## LaYO3 [P3m1], +2% uniaxial strain along [11-20]
PET-OMAD-S+D3(BJ) (machine-learned potential) results
energy difference ΔE with respect to the unstrained lattice: 2.217 meV/atom
uniaxial stress σ (positive in tension): 2.730 GPa

## chalcopyrite copper indium diselenide, -2% uniaxial strain along [001]
DFT (PBE) results
energy difference ΔE with respect to the unstrained lattice: 1.110 meV/atom
uniaxial stress σ (positive in tension): -0.694 GPa

## orthorhombic AlGaB2N4 [Amm2], +2% uniaxial strain along [100], other dimensions held
SevenNet-l3i5+D3(BJ) (machine-learned potential) results
energy difference ΔE with respect to the unstrained lattice: 5.255 meV/atom
uniaxial stress σ (positive in tension): 9.927 GPa

## NaAgSe [P4/nmm], +1.5% biaxial strain in the (001) plane
DFT (PBE) results
energy difference ΔE with respect to the unstrained lattice: 1.561 meV/atom
average in-plane stress (σxx + σyy)/2 (tensile > 0): 0.706 GPa

## Pt3SeS5, sheet, +1.5% biaxial strain in its plane
DFT (PBEsol) results
energy difference ΔE with respect to the unstrained lattice: 5.057 meV/atom
average in-plane stress σ2D (+ tensile, − compressive): 1.582 N/m

## monoclinic Nb5TaC2N4 [C2/m], +1.6% biaxial strain in the (010) plane
PET-OMAD-S (machine-learned potential) results
energy difference ΔE with respect to the unstrained lattice: 8.448 meV/atom
average in-plane stress (σxx + σyy)/2 (tensile > 0): 7.603 GPa

## orthorhombic AlGaAs2 [C222], +3% biaxial strain in the (010) plane, other dimensions held
PET-OMAD-S (machine-learned potential) results
energy difference ΔE with respect to the unstrained lattice: 17.48 meV/atom
average in-plane stress (σxx + σyy)/2 (tensile > 0): 3.859 GPa

## tetragonal ScLiBa2O4 [P4/mmm], +1% biaxial strain in the (001) plane, other dimensions held
MACE-MPA-0 (machine-learned potential) results
energy difference ΔE with respect to the unstrained lattice: 2.014 meV/atom
average in-plane stress (σxx + σyy)/2 (tensile > 0): 1.779 GPa

## Na3AsSe3 [P213], +2.4% biaxial strain in the (001) plane, other dimensions held
DFT (PBEsol) results
energy difference ΔE with respect to the unstrained lattice: 2.594 meV/atom
average in-plane stress (σxx + σyy)/2 (tensile > 0): 0.956 GPa

## monoclinic Co2VTiSi2 [P21/m], +2% biaxial strain in the (001) plane
MACE-MPA-0 (machine-learned potential) results
energy difference ΔE with respect to the unstrained lattice: 8.453 meV/atom
average in-plane stress (σxx + σyy)/2 (tensile > 0): 5.277 GPa

## Pb3CdTe4 [Imma], -1.6% biaxial strain in the (100) plane
DFT (LDA) results
energy difference ΔE with respect to the unstrained lattice: 7.368 meV/atom
average in-plane stress (σxx + σyy)/2 (tensile > 0): -2.527 GPa

## tetragonal zirconium dioxide, +3% biaxial strain in the (110) plane
PET-OMat-S (machine-learned potential) results
energy difference ΔE with respect to the unstrained lattice: 20.69 meV/atom
average in-plane stress (σxx + σyy)/2 (tensile > 0): 8.793 GPa

## monoclinic GeSi2O6 [C2], +3.6% biaxial strain in the (010) plane
rigid-ion Morse (force field) results
energy difference ΔE with respect to the unstrained lattice: 9.546 meV/atom
average in-plane stress (σxx + σyy)/2 (tensile > 0): 3.112 GPa

## zinc blende aluminum phosphide [F-43m], +1% biaxial strain in the (001) plane
DFT (r2SCAN) results
energy difference ΔE with respect to the unstrained lattice: 1.728 meV/atom
average in-plane stress (σxx + σyy)/2 (tensile > 0): 1.353 GPa

## TaW2 [Fmmm], +1.5% uniaxial strain along [010]
PET-OMAD-S (machine-learned potential) results
energy difference ΔE with respect to the unstrained lattice: 2.563 meV/atom
uniaxial stress σ (positive in tension): 3.454 GPa

## Zr3HfO8 [Amm2], -0.75% biaxial strain in the (001) plane
DFT (PBEsol) results
energy difference ΔE with respect to the unstrained lattice: 2.327 meV/atom
average in-plane stress (σxx + σyy)/2 (tensile > 0): -4.298 GPa